Sc5Al2P7 (C2/m, no. 12), under biaxial strain of +1% in the (010) plane by LAK → DOS within ~0.4 eV of EF 0.083 states/eV per atom